Task: estimate the ωB97M-V/SMD//B3LYP-D4 result for the intermediate in the aqueous oxidation of the Si-Si bond of SiH3-SiH3 (a cluster model of silicon) by HO2⁻ (2 further explicit waters, etchant at 1 mol/L, multistep oxidation; at this point: with the bond whole).
Answer: WBI of the Si–Si bond to the leaving group 0.96, IAO-derived charge of the silicon center 0.31 e and partial charge on the leaving silicon from intrinsic atomic orbital analysis 0.54 e

Q: What does HSE06//r2SCAN+rVV10 give for the reaction O(surface) + Cl2(g) → 2 Cl(surface) + 1/2 O2(g) on initially pristine α-quartz SiO2(0001) siloxane surface in which 1.4 oxygen atoms per nm² have each been exchanged for 2 Cl (1.44 nm² surface cell) (remark: not checked against measurements; a rebuilt layer, which a real surface needn't reach)?
A: The avg. reaction energy, zero to current coverage is 0.77 eV.

Q: What does CCSD(T)//ωB97X-D3(BJ) give for the gas-phase dissociation Hf(NH2)3(NMe2) → Hf(NH2)3 + NMe2 (remark: not checked against measurements)?
A: The energy required to break the bond at T = 0 K is 4.09 eV.

Q: What does r2SCAN+rVV10 give for one H2O molecule in amorphous-phase Nb2O5 (single-cell bottleneck, center-to-nearest-atom distance 2.38 Å in the pristine glass, closest approach 1.65 Å between H and O) (remark: not checked against measurements; a learned potential made the glass; bonds of the glass change; for the intact gas, which may also react with the glass; a lower path may be missing)?
A: The permeation activation energy EP (maximum along the most favorable pathway through the glass, measured from the free gas) is -0.41 eV, the percolation barrier for diffusion through the glass, measured from the deepest site is 1.10 eV and the zero-point vibrational energy correction to the permeation barrier height is 0.10 eV.

Task: estimate the PBEsol result for the band of the symmetric Hf-F stretch of F bonded to two Hf (one mode per cell) on amorphous HfO2 with 6.7 F atoms/nm² (cell area 1.2 nm²) (remark: such values missed their lab check in r2SCAN+rVV10; one small patch, and a learned potential made the glass).
Answer: harmonic frequency ω 493 1/cm

Q: What does HSE06 on r2SCAN geometries give for an In atom (bonded to 5 O; 3.89 Å from the defect) at an O vacancy (charge 0; the missing O was bonded to 4 Zn; nearest metals Zn at 1.2 Å, Zn at 1.5 Å, Zn at 2.6 Å, Zn at 3.0 Å and Zn at 3.0 Å) in amorphous In-Zn oxide (In:Zn = 1:3) (remark: such values missed their lab check, which had only other elements; a learned potential made the glass; it may ionize in a larger cell; includes a lasting rearrangement of the glass)?
A: The ¹¹⁵In quadrupole coupling C_Q (eQV_zz/h) is 153 MHz.

Task: estimate the TASK result for interstitial oxygen near the interface between amorphous La2O3 and the underlying amorphous SiO2 (charge-dependent bonding (+2: 3 La + 1 O, -2: 4 La), 5.3 Å within a-La2O3 from interface 1) (remark: one site in one model; a metastable level in HSE06; the same calculation in HSE06 missed its lab check).
Answer: +2/+1 trap level above the valence band edge of amorphous La2O3 1.29 eV and +1/0 trap level above the valence band edge of amorphous La2O3 0.20 eV

Q: What does r²SCAN give for diffusion of the pair of substitutional P and a vacancy on Ni sites along the Σ3 (111)[1-10] symmetric tilt grain boundary in CsCl-type NiAl (remark: not checked against measurements)?
A: The segregation energy relative to the same defect in bulk NiAl (negative = favourable) is -1.58 eV.

Task: estimate the r²SCAN result for vacancy-mediated Sc diffusion in copper dialuminide (CuAl2) (space group I4/mcm) (Al-site substitutional–vacancy pair, vacancy also on the Al site) (remark: this method missed its lab check; an upper bound).
Answer: activation energy of diffusion at a fixed vacancy concentration 0.58 eV

Q: What does optB88-vdW//rev-vdW-DF2 give for the dissociation of adsorbed O3 into adsorbed O2 and O on O-precovered Rh(211) (7.5 O atoms per nm²) (surface cell area 1.07 nm²) (remark: the same calculation in rev-vdW-DF2 missed its lab check on clean surfaces' barriers; a stray imaginary mode, so a lower structure may lie near; an adsorbed state may be short-lived; it may split as it lands; the layer rearranges into a higher form than its reference, and a lower one may exist; no saddle, as the path falls straight to the products)?
A: The forward barrier on the proposed reaction coordinate, measured from the adsorbed reactant is 0.04 eV.

Q: What does PW6B95-D3(BJ)//ωB97X-D3(BJ) give for the gas-phase ligand exchange MoHCp(CO)3 + SiH2Cl2 → MoCpCl(CO)3 + SiH3Cl (remark: not checked against measurements)?
A: The enthalpy change of the reaction at 298 K is 54.0 kJ mol⁻¹.

Task: estimate the HSE06 result for K at the Ga position in alpha-gallium(III) nitride (charge 0, spin 1, about Cs symmetry, nucleus: K with 5 N at 2.35 to 3.05 Å, part of the defect, 2.35 Å from the atom with the most spin).
Answer: N↑ − N↓ in the atom's Voronoi cell 0.080 electrons, s-projected spin magnetization within the atom's PAW sphere 0.004 electrons, PAW-sphere p spin population of the atom 0.036 electrons and integrated d spin density inside the atomic PAW sphere 0.019 electrons

Task: estimate the PBEsol result for amorphous solid Ru24W36C40 (prepared by the melt-quenching technique) (remark: some light atoms bonded to each other; not fully relaxed; a learned potential made the glass).
Answer: typical spacing between each ruthenium atom and the closest other ruthenium atom 2.69 Å, typical nearest-neighbor distance dNN from Ru sites to W atoms 2.66 Å, typical nearest-neighbor distance dNN from Ru sites to C atoms 2.04 Å, typical spacing between each tungsten atom and the closest other tungsten atom 2.77 Å, typical nearest-neighbor distance dNN from W sites to C atoms 2.07 Å and typical spacing between each carbon atom and the closest other carbon atom 2.76 Å

Q: What does r2SCAN with semicore states give for a Ga atom (bonded to 4 O at 1.85 to 1.88 Å) in Ga2O3 with an amorphous structure (pristine, quenched model 6) (remark: such values missed their lab check; a learned potential made the glass)?
A: The C_Q(⁷¹Ga) is 8.5 MHz.

Task: estimate the HSE06 result for interstitial O near the interface of SiO2 on Si0.75Ge0.25(001) strained to Si (a-SiO2, 1.9 Å from interface 1, bonding 1 Ge + 2 Si (charge +1) / 2 Si (charge -2)) (remark: one site in one model; one charge is only metastable; this method missed its lab check).
Answer: thermodynamic charge-state transition energy (0/-1) from the valence band top of Si0.75Ge0.25 2.18 eV, energy from the 0/-1 defect transition level up to the Si0.75Ge0.25 CBM -1.27 eV, 0/-1 trap level above the valence band edge of amorphous SiO2 6.04 eV and Ec − E(0/-1), amorphous SiO2 1.43 eV

Task: estimate the harmonic transition-state theory on rev-vdW-DF2 result for the surface reaction Si3H8_ad → SiH3SiHSiH3_ad + H_ad on Si-terminated NbSi2(10-12) in the presence of 5.2 coadsorbed I per nm² (surface cell area 1.53 nm²) (remark: this method missed its lab check on clean surfaces' barriers; an adsorbed state may be short-lived; the layer rearranges into a higher form than its reference, and a lower one may exist).
Answer: log₁₀ of the forward rate constant kf (s⁻¹) at 200 °C 7.5, log₁₀ of the forward rate constant kf (s⁻¹) at 300 °C 8.2 and log₁₀ of the forward rate constant kf (s⁻¹) at 400 °C 8.6